DFT results

Calculations on the (110) ordered BeTe0.5Se0.5 surface (P-4m2) (terminated by half a plane of Be over TeSe) with r²SCAN yield an outer atoms move out from slab middle (Be) of -1.70 Å.
With r2SCAN with HSE06 band edges, we obtain for a vanadium vacancy (Vac_V) in Bi4V2O11 (P-1) a zero phonon line (electron capture at charge -1) of 1.91 eV and a relaxation energy (electron capture at charge -1) of 1.57 eV.
With r²SCAN, we obtain for a self-trapped hole polaron in ZnGa2O4 spinel a trapping energy of 0.20 eV, a level above valence band of 0.94 eV and a distortion energy of 0.74 eV.
Calculations on a C substitutional on O (CO) in monoclinic ZrO2 with HSE06 yield a net spin moment (charge +3) of 1 μB and a net spin moment (charge -2) of 0 μB.
With r²SCAN, we obtain for a neutral Mn vacancy in MnFeGe (P-3m1) (site 1b at 0 0 0.5, Mn-rich) a unrelaxed formation energy of 0.84 eV and a change of net moment of 4.5 μB.
With HSE06, we obtain for the (110) surface of CdZn3S4 (P-43m) (ending in CdZnS2 over S, from the bulk band edges) an ionization energy of 6.63 eV.
With HSE06, we obtain for the (001) chalcopyrite CdSiP2 surface (terminated by half a plane of P over CdSi, from the bulk band edges) an electron affinity of 4.12 eV.
With r²SCAN, we obtain for the (21-30) surface of wurtzite ZnSe (P63mc) (ending in ZnSe over ZnSe) an outer atoms move out from slab middle (Zn) of -0.56 Å and an outer atoms move out from slab middle (Se) of 0.13 Å.
With r²SCAN, we obtain for a neutral Ge vacancy in Sc2GeN (R-3m) (Ge-rich) a formation energy of 1.79 eV.
Calculations on the (001) URhGa5 surface (P4/mmm) (terminated by UGa over 2 Ga) with r²SCAN yield a work function of 3.21 eV.
Calculations on the (001) surface of Gd5Au2Sb (I4/mcm) (ending in Sb over 2 Gd) with r²SCAN yield a work function of 4.37 eV.
Calculations on the (20-1) Cu6Zn3Sn3Se4S8 surface (Cm) (terminated by Cu2SeS (out of Cu6Se4S2) over Zn3Sn3S6, from the bulk band edges) with HSE06 yield an ionization energy of 5.68 eV.